DFT results

Within DFT (r2SCAN), Hg2Cd2S3Te [Cm] (lattice fixed to that of Hg2Zn2S3Te) is found to have an average distance from each atom to its closest neighbor of 2.491 Å and an avg. NN distance at the Cd site (4 neighbors) of 2.563 Å.
In2GaPBi2 [I-4m2] (+2.4% shear strain between [001] and [110]) was studied in DFT (r2SCAN), where its average distance from each atom to its closest neighbor equals 2.674 Å, its shortest center-to-vertex distance in the In coordination polyhedron equals 2.623 Å and its longest In–X distance (X = first-shell neighbor) equals 2.885 Å.
HfZr4N5 [I4/mmm] (+2.25% (110) biaxial strain, out-of-plane dimension fixed) was studied in DFT (r2SCAN), where its average distance from each atom to its closest neighbor equals 2.283 Å, its shortest center-to-vertex distance in the Zr coordination polyhedron equals 2.286 Å and its longest Zr–X distance (X = first-shell neighbor) equals 2.375 Å.
A15 V3Co (+3% strain along the [110] axis, no transverse cell relaxation) was studied in DFT (r2SCAN), where its average distance from each atom to its closest neighbor equals 2.393 Å, its shortest center-to-vertex distance in the V coordination polyhedron equals 2.308 Å and its longest V–X distance (X = first-shell neighbor) equals 2.886 Å.
InAlAs2 [P3m1] (lattice fixed to that of GaAlAs2) was studied in hybrid DFT (HSE06), where its average distance from each atom to its closest neighbor equals 2.438 Å and its avg. NN distance at the In site (4 neighbors) equals 2.514 Å.
Pd7Cu [I4/mmm] (lattice fixed to that of Ag7Cu) was studied in DFT (PBEsol), where its average distance from each atom to its closest neighbor equals 2.801 Å and its avg. NN distance at the Pd site (12 neighbors) equals 2.834 Å.
TiNbMo2S8 [P-6m2] (lattice fixed to that of ZrNbMo2S8) was studied in r2SCAN+D3(BJ), where its average distance from each atom to its closest neighbor equals 2.440 Å and its avg. NN distance at the Ti site (6 neighbors) equals 2.428 Å.
C28H16N2 [C2/c] (strained +3.6% in shear between [010] and [001]) was studied in r2SCAN+D3(BJ), where its average distance from each atom to its closest neighbor equals 1.162 Å, its shortest center-to-vertex distance in the C coordination polyhedron equals 1.080 Å and its longest C–X distance (X = first-shell neighbor) equals 1.431 Å.
Within DFT (r2SCAN), Ga5NP4 [Imm2] (lattice fixed to that of Ga5NAs4) is found to have an average distance from each atom to its closest neighbor of 2.268 Å and an avg. NN distance at the P site (4 neighbors) of 2.418 Å.
Within hybrid DFT (HSE06), Al3B2Sb5 [I-4m2] (-4.5% biaxial strain in the (001) plane, other dimensions held) is found to have an average distance from each atom to its closest neighbor of 2.416 Å, a shortest center-to-vertex distance in the B coordination polyhedron of 2.289 Å and a longest B–X distance (X = first-shell neighbor) of 2.298 Å.
Within DFT (r2SCAN), TlInTe [C2/m] (lattice fixed to that of TlInSe) is found to have an average distance from each atom to its closest neighbor of 3.028 Å and an avg. NN distance at the Te site (6 neighbors) of 3.125 Å.
Within DFT (r2SCAN), W10O29 [P2/m] (strained +2.4% in shear between [001] and [010]) (remark: doubtful: the cells may differ in a second way, such as a distortion that only some of them made, so their differences needn't come from the stated change) is found to have an average distance from each atom to its closest neighbor of 1.815 Å.
Cd5OTe4 [I-4m2] (-3.6% strain along the [001] axis, no transverse cell relaxation) was studied in DFT (r2SCAN), where its average distance from each atom to its closest neighbor equals 2.644 Å, its shortest center-to-vertex distance in the Cd coordination polyhedron equals 2.309 Å and its longest Cd–X distance (X = first-shell neighbor) equals 2.789 Å.
Within DFT (r2SCAN), YCoIn5 [P4/mmm] (+2.4% strain along the [001] axis, no transverse cell relaxation) is found to have an average distance from each atom to its closest neighbor of 2.848 Å, a shortest center-to-vertex distance in the Y coordination polyhedron of 3.217 Å and a longest Y–X distance (X = first-shell neighbor) of 3.279 Å.
Within r2SCAN+rVV10, Ga5B2N5P2 [R3m] (lattice fixed to that of Al5B2N5P2) is found to have an average distance from each atom to its closest neighbor of 1.945 Å and a mean first-shell distance at the Ga site of 2.074 Å.
Ti2NbMn3 [P4/mmm] (-2.25% uniaxial strain along [001], other dimensions held) was studied in DFT (r2SCAN), where its average distance from each atom to its closest neighbor equals 2.570 Å, its shortest center-to-vertex distance in the Nb coordination polyhedron equals 2.584 Å and its longest Nb–X distance (X = first-shell neighbor) equals 2.584 Å.
Ir2SbAsS2 [P21] (strained +6.75% in shear between [100] and [010]) was studied in hybrid DFT (HSE06), where its average distance from each atom to its closest neighbor equals 2.381 Å, its shortest center-to-vertex distance in the Ir coordination polyhedron equals 2.364 Å and its longest Ir–X distance (X = first-shell neighbor) equals 2.570 Å.
ScInSe2 [R-3m] (on the lattice of DyInSe2) was studied in DFT (PBEsol), where its average distance from each atom to its closest neighbor equals 2.895 Å and its avg. NN distance at the Sc site (6 neighbors) equals 2.771 Å.
Within HSE06+D3, C9H8BrNS [P-1] (under 0.5 GPa) is found to have an average distance from each atom to its closest neighbor of 1.210 Å, a shortest center-to-vertex distance in the Br coordination polyhedron of 1.861 Å and a longest Br–X distance (X = first-shell neighbor) of 1.861 Å.
Ca3Sc2O6 [I4/mmm] (on the lattice of Ca3Ga2O6) was studied in hybrid DFT (HSE06), where its average distance from each atom to its closest neighbor equals 2.022 Å and its avg. NN distance at the Sc site (5 neighbors) equals 1.942 Å.
Ba2ZnO2Cl2 [C2/m] (lattice fixed to that of Sr2ZnO2Cl2) was studied in hybrid DFT (HSE06), where its average distance from each atom to its closest neighbor equals 2.326 Å and its avg. NN distance at the Ba site (3 neighbors) equals 2.506 Å.
Hf3Co3Cu4 [P3m1] (lattice fixed to that of Ti3Co3Cu4) was studied in DFT (PBEsol), where its average distance from each atom to its closest neighbor equals 2.475 Å and its avg. NN distance at the Hf site (12 neighbors) equals 2.665 Å.
K2N2Cl [C2/m] (+2.25% strain along the [100] axis, no transverse cell relaxation) was studied in DFT (r2SCAN), where its average distance from each atom to its closest neighbor equals 2.202 Å, its shortest center-to-vertex distance in the K coordination polyhedron equals 2.782 Å and its longest K–X distance (X = first-shell neighbor) equals 3.187 Å.
IrAl8 [I4/mmm] (-2.25% biaxial strain in the (110) plane, other dimensions held) was studied in DFT (r2SCAN), where its average distance from each atom to its closest neighbor equals 2.680 Å, its shortest center-to-vertex distance in the Al coordination polyhedron equals 2.668 Å and its longest Al–X distance (X = first-shell neighbor) equals 2.856 Å.